Simulation summary

Q: What does PBE0-D3(BJ)//ωB97X-D3(BJ) give for the gas-phase insertion SiHCl3 + GeH2 → GeH2ClSiHCl2 (remark: the same calculation in ωB97M-V missed its lab check on activation energies)?
A: The ΔH‡(298 K) relative to separated reactants on the singlet surface is -9.3 kJ/mol.

Q: What does r²SCAN-D4//ωB97X-D3(BJ) give for the gas-phase oxidative addition of CH3OH to IrCl3 to form IrH(CH3O)Cl3 (remark: the same calculation in ωB97M-V missed its lab check on activation energies; strong spin-orbit coupling is left out)?
A: The activation enthalpy ΔH‡ at 298 K for the triplet pathway from isolated reactants is 7.4 kJ/mol.

Task: estimate the r²SCAN-D4//ωB97X-D3(BJ) (ωB97X-V for some structures) result for the gas-phase ligand exchange WH2(O)Cl2 + SiH4 → WH3(O)Cl + SiH3Cl (remark: not checked against measurements).
Answer: ΔH‡(298 K) relative to separated reactants on the singlet surface 71.8 kJ/mol

Q: What does CCSD(T)//ωB97X-D3(BJ) give for the gas-phase protolysis MoO2F2 + H2O2 → MoO2(OOH)F + HF (remark: the same calculation in ωB97M-V missed its lab check on activation energies; its basis overbinds saddles with such heavy atoms, so the barrier is probably too low)?
A: The ΔH‡(298 K) relative to separated reactants on the singlet surface is 14.2 kJ/mol.